First-principles data

Formula  Space group  Theory  Average bond length from In to its 6 closest atoms [Å]  Average bond length from Bi to its 6 closest atoms [Å]
Ag3InBi2O6  C2/m  PBEsol  2.189  2.377